Computed values

cubic SnK2Br6 (Fm-3m, No. 225) / r2SCAN meta-GGA / r2SCAN gap without the coupling 1.52 eV
SrPdF4 (Fddd) / r2SCAN meta-GGA / r2SCAN gap without the coupling 1.38 eV
La4Au2O9 (Pbcn) / r2SCAN meta-GGA / r2SCAN gap without the coupling 2.43 eV
Ag5SbS4Cl2 (Amm2, No. 38) / r2SCAN meta-GGA / r2SCAN gap without the coupling 1.07 eV
Y2CaS4 (Pnma, No. 62) / r2SCAN meta-GGA / r2SCAN gap without the coupling 2.17 eV
Rb3N2F9 (P321, No. 150) / r2SCAN meta-GGA / r2SCAN gap without the coupling 4.63 eV
ScRbO2 (P63/mmc, No. 194) / r2SCAN meta-GGA / r2SCAN gap without the coupling 4.01 eV
TlNaTeF6 (P-31c, No. 163) / r2SCAN meta-GGA / r2SCAN gap without the coupling 4.02 eV
Lu2BaSi3O10 (P21/m, No. 11) / r2SCAN meta-GGA / r2SCAN gap without the coupling 5.49 eV
TaS2Br (Cmcm, No. 63) / r2SCAN meta-GGA / r2SCAN gap without the coupling 0.64 eV
CsAtCl6 (R-3m, No. 166) / r2SCAN meta-GGA / r2SCAN gap without the coupling 2.88 eV
AlGaCa2O5 (Cmc21, No. 36) / r2SCAN meta-GGA / r2SCAN gap without the coupling 4.21 eV